First-principles data

crystal; case; method; remark; result
polar orthorhombic (Pca21) ZrO2 with Y on 12.5% of the cation sites and Nb on 12.5% of the cation sites; stress-free, one quasi-random Zr24Y4Nb4O64 cell, single domain, axis 1 the long one and 3 along the polarization as counted from fluorite; DFT-HSE06; not checked against measurements; "piezoelectric stress coefficient e33 -2.23 C/m²; piezoelectric stress coefficient e31 -3.55 C/m²; piezoelectric stress coefficient e32 -2.61 C/m²; piezoelectric stress coefficient e15 -0.51 C/m²; piezoelectric stress coefficient e24 0.68 C/m²"
wurtzite AlN with Sc on 33.3% of the cation sites; (0001) film at -2% biaxial strain, one quasi-random Al32Sc16N48 cell, single domain; DFT-PBEsol; not checked against measurements; "piezoelectric stress coefficient e33 1.90 C/m²; piezoelectric stress coefficient e31 -0.79 C/m²; piezoelectric stress coefficient e15 -0.39 C/m²; piezoelectric stress constant e31,f of a clamped thin film -1.86 C/m²"
polar orthorhombic (Pca21) ZrO2 with Sc on 6.25% of the cation sites and compensating vacancies on 1.56% of the O sites; (001) film at +2% biaxial strain, one quasi-random Zr30Sc2O63 cell, single domain, axis 1 the long one and 3 along the polarization as counted from fluorite; DFT-PBEsol; not checked against measurements; "piezoelectric stress coefficient e33 -1.99 C/m²; piezoelectric stress coefficient e31 -2.59 C/m²; piezoelectric stress coefficient e32 -1.94 C/m²; piezoelectric stress coefficient e15 -0.51 C/m²; piezoelectric stress coefficient e24 0.58 C/m²"
wurtzite Al0.75Sc0.25N with Ga on 16.7% of the cation sites; (0001) film at -2% biaxial strain, one quasi-random Al28Sc12Ga8N48 cell, single domain; DFT-r2SCAN; not checked against measurements; "piezoelectric stress coefficient e33 1.40 C/m²; piezoelectric stress coefficient e31 -0.72 C/m²; piezoelectric stress coefficient e15 -0.41 C/m²; piezoelectric stress constant e31,f of a clamped thin film -1.30 C/m²"
wurtzite AlN carrying Be on the cation sublattice at 8.33% site occupancy and O on the anion sublattice at 8.33% site occupancy; unstressed single-domain crystal, disorder represented by a single Al₄₄Be₄N₄₄O₄ quasirandom cell; DFT-HSE06; not checked against measurements; "piezoelectric stress coefficient e33 1.61 C/m²; piezoelectric stress coefficient e31 -0.41 C/m²; piezoelectric stress coefficient e15 -0.25 C/m²; piezoelectric stress constant e31,f of a clamped thin film -0.85 C/m²"
polar orthorhombic (Pca21) Hf0.5Zr0.5O2 with Gd on 6.25% of the cation sites and compensating vacancies on 1.56% of the O sites; stress-free, one quasi-random Hf15Zr15Gd2O63 cell, single domain, axis 1 the long one and 3 along the polarization as counted from fluorite; DFT-PBEsol; not checked against measurements; "piezoelectric stress coefficient e33 -1.40 C/m²; piezoelectric stress coefficient e31 -1.29 C/m²; piezoelectric stress coefficient e32 -1.54 C/m²; piezoelectric stress coefficient e15 -0.20 C/m²; piezoelectric stress coefficient e24 0.69 C/m²"
polar Pca2₁ phase of Hf₀.₅Zr₀.₅O₂ with 6.25 cat.% Ga and compensating vacancies on 1.56% of O sites; single-domain (111) epitaxial film at 0% in-plane biaxial strain, single Hf₁₅Zr₁₅Ga₂O₆₃ SQS, 1 ∥ long axis, 3 ∥ polarization defined relative to the fluorite phase; r²SCAN+rVV10; not checked against measurements; "piezoelectric stress coefficient e33 -1.29 C/m²; piezoelectric stress coefficient e31 -1.49 C/m²; piezoelectric stress coefficient e32 -1.61 C/m²; piezoelectric stress coefficient e15 -0.23 C/m²; piezoelectric stress coefficient e24 0.88 C/m²"
wurtzite AlN carrying Ti on the cation sublattice at 4.17% site occupancy and C on the anion sublattice at 4.17% site occupancy; unstressed single-domain crystal, disorder represented by a single Al₄₆Ti₂C₂N₄₆ quasirandom cell; r²SCAN+rVV10; not checked against measurements; "piezoelectric stress coefficient e33 1.56 C/m²; piezoelectric stress coefficient e31 -0.58 C/m²; piezoelectric stress coefficient e15 -0.27 C/m²; piezoelectric stress constant e31,f of a clamped thin film -1.05 C/m²"